First-principles data

Within PBE+D3(BJ), LaSn2Pb (P4/mmm) (remark: doubtful: it includes the strain energy of another functional's geometry) is found to have a formation energy referenced to the Pm$\bar{3}$m phases of LaSn$_{3}$ and LaPb$_{3}$ of 7.987 meV/atom.